Calculated properties

h-BN (space group P6_3/mmc, No. 194), +1.5% uniaxial strain along [1-100], other dimensions held
functional: G0W0+BSE
exciton binding energy (lowest direct state): 0.841 eV
optical gap (lowest bright exciton): 5.690 eV
index of refraction n at a wavelength of 589 nm accounting for electron-hole attraction: 2.121
expt.: unstrained BN (3-coordinated, P63/mmc): refractive index 1.952 (at 589 nm, mean over crystal directions); unstrained BN (hexagonal, P63/mmc): exciton binding energy 130 meV

Mg4O5Zn (space group I4/mmm, No. 139), at 12 GPa
functional: HSE06+BSE
exciton binding energy (lowest direct state): 0.478 eV
optical gap (lowest bright exciton): 5.731 eV
index of refraction n at a wavelength of 589 nm accounting for electron-hole attraction: 1.842

Cl5Cs2STa (space group I4mm, No. 107)
functional: HSE06+BSE
exciton binding energy (lowest direct state): 2.061 eV
optical gap (lowest bright exciton): 2.352 eV

CBrN (space group Pmmn), at 2 GPa
functional: HSE06+BSE
exciton binding energy (lowest direct state): 1.790 eV
optical gap (lowest bright exciton): 4.514 eV
index of refraction n at a wavelength of 589 nm accounting for electron-hole attraction: 1.892

CaHfO3 (space group R-3, No. 148)
functional: HSE06+BSE
exciton binding energy (lowest direct state): 0.839 eV
optical gap (lowest bright exciton): 5.989 eV
index of refraction n at a wavelength of 589 nm accounting for electron-hole attraction: 2.009

Li2GeF6 (space group P-31m)
functional: HSE06+BSE
exciton binding energy (lowest direct state): 2.783 eV
optical gap (lowest bright exciton): 6.524 eV
index of refraction n at a wavelength of 589 nm accounting for electron-hole attraction: 1.514

magnesite (CMgO3) (space group R-3c, No. 167), at 15 GPa
functional: HSE06+BSE
exciton binding energy (lowest direct state): 3.159 eV
optical gap (lowest bright exciton): 5.872 eV
index of refraction n at a wavelength of 589 nm accounting for electron-hole attraction: 1.725
expt.: CMgO3 (magnesite, R-3c) at ambient pressure: refractive index 1.65 (at 589 nm, mean of the principal indices)

Zr2SiGeO8 (space group I-4m2)
functional: HSE06+BSE
exciton binding energy (lowest direct state): 0.840 eV
optical gap (lowest bright exciton): 5.897 eV
index of refraction n at a wavelength of 589 nm accounting for electron-hole attraction: 2.073

CdI2-type S2Si, +3% biaxial strain in the (0001) plane
functional: HSE06+BSE
exciton binding energy (lowest direct state): 0.366 eV

F6PbZr (space group Fm-3m, No. 225)
functional: G0W0+BSE
exciton binding energy (lowest direct state): 1.694 eV
optical gap (lowest bright exciton): 7.742 eV
index of refraction n at a wavelength of 589 nm accounting for electron-hole attraction: 1.513

scheelite-type O4VY (space group I4_1/a, No. 88), -2% uniaxial strain along [001]
functional: HSE06+BSE
exciton binding energy (lowest direct state): 0.993 eV
optical gap (lowest bright exciton): 3.720 eV
index of refraction n at a wavelength of 589 nm accounting for electron-hole attraction: 2.280
expt.: unstrained O4VY (zircon type, I41/amd): refractive index 1.98 (at 589 nm, synthetic)

KHfO3 (space group C2/m)
functional: HSE06+BSE
exciton binding energy (lowest direct state): 2.578 eV
optical gap (lowest bright exciton): 4.789 eV
index of refraction n at a wavelength of 589 nm accounting for electron-hole attraction: 1.910

perovskite F3KZn (space group Pm-3m, No. 221)
functional: G0W0+BSE
exciton binding energy (lowest direct state): 1.273 eV
optical gap (lowest bright exciton): 8.645 eV
index of refraction n at a wavelength of 589 nm accounting for electron-hole attraction: 1.503
expt.: refractive index 1.53 (at 589 nm)

CCsFO3Sr (space group P-6m2, No. 187), +1.5% biaxial strain in the (11-20) plane, other dimensions held
functional: HSE06+BSE
exciton binding energy (lowest direct state): 1.882 eV
index of refraction n at a wavelength of 589 nm accounting for electron-hole attraction: 1.652

NbO6ScSr2 (space group Fm-3m, No. 225)
functional: HSE06+BSE
exciton binding energy (lowest direct state): 0.521 eV
index of refraction n at a wavelength of 589 nm accounting for electron-hole attraction: 2.275

Ag3NaS4Ti (space group P-43m, No. 215)
functional: G0W0+BSE
exciton binding energy (lowest direct state): 0.664 eV

BaCs2F6Sr (space group Fm-3m, No. 225)
functional: HSE06+BSE
exciton binding energy (lowest direct state): 1.128 eV
optical gap (lowest bright exciton): 6.630 eV
index of refraction n at a wavelength of 589 nm accounting for electron-hole attraction: 1.535

BaHfO8Sb2 (space group C2/m, No. 12), on the lattice of BaHfAs2O8
functional: G0W0+BSE
exciton binding energy (lowest direct state): 1.048 eV
optical gap (lowest bright exciton): 3.655 eV
index of refraction n at a wavelength of 589 nm accounting for electron-hole attraction: 1.901

AsNaO4Zn (space group I-4, No. 82)
functional: HSE06+BSE
exciton binding energy (lowest direct state): 0.881 eV
optical gap (lowest bright exciton): 4.351 eV
index of refraction n at a wavelength of 589 nm accounting for electron-hole attraction: 1.748

MgSO4 (space group I-4)
functional: HSE06+BSE
exciton binding energy (lowest direct state): 1.941 eV
index of refraction n at a wavelength of 589 nm accounting for electron-hole attraction: 1.472
expt.: MgSO4 (orthorhombic, Cmcm): refractive index 1.56 (at 589 nm, single value)

GaOCl (space group Pmmn)
functional: G0W0+BSE
exciton binding energy (lowest direct state): 0.691 eV
index of refraction n at a wavelength of 589 nm accounting for electron-hole attraction: 1.901

GeO4Si (space group P1, No. 1), at 4 GPa
functional: HSE06+BSE
exciton binding energy (lowest direct state): 1.055 eV
optical gap (lowest bright exciton): 5.636 eV
index of refraction n at a wavelength of 589 nm accounting for electron-hole attraction: 1.731

ILaNa2O6 (space group R-3, No. 148), -1% biaxial strain in the (11-20) plane
functional: HSE06+BSE
remark: doubtful
exciton binding energy (lowest direct state): 1.664 eV
index of refraction n at a wavelength of 589 nm accounting for electron-hole attraction: 1.907

F8Hg3Sr (space group Pm-3m, No. 221)
functional: HSE06+BSE
exciton binding energy (lowest direct state): 0.866 eV
index of refraction n at a wavelength of 589 nm accounting for electron-hole attraction: 1.821

BBe2F2FrO3 (space group R32, No. 155), +2% biaxial strain in the (0001) plane
functional: HSE06+BSE
exciton binding energy (lowest direct state): 0.988 eV
index of refraction n at a wavelength of 589 nm accounting for electron-hole attraction: 1.593

Bi2CsKO4 (space group C2, No. 5)
functional: HSE06+BSE
exciton binding energy (lowest direct state): 0.751 eV

Bi2CsF7 (space group Cmmm, No. 65), +1.5% uniaxial strain along [001]
functional: HSE06+BSE
exciton binding energy (lowest direct state): 0.980 eV
optical gap (lowest bright exciton): 3.819 eV
index of refraction n at a wavelength of 589 nm accounting for electron-hole attraction: 1.896

LiNbO3-type MgO3Ti
functional: HSE06+BSE
exciton binding energy (lowest direct state): 0.911 eV
optical gap (lowest bright exciton): 4.463 eV
index of refraction n at a wavelength of 589 nm accounting for electron-hole attraction: 2.297
expt.: MgO3Ti (geikielite (hexagonal), R-3): refractive index 2.19 (mean index)

InO8W2Y (space group P-3m1, No. 164)
functional: HSE06+BSE
exciton binding energy (lowest direct state): 1.522 eV
optical gap (lowest bright exciton): 3.776 eV
index of refraction n at a wavelength of 589 nm accounting for electron-hole attraction: 1.980

Mg2O7SrTi2 (space group Imm2, No. 44)
functional: HSE06+BSE
exciton binding energy (lowest direct state): 0.838 eV
optical gap (lowest bright exciton): 3.874 eV
index of refraction n at a wavelength of 589 nm accounting for electron-hole attraction: 2.212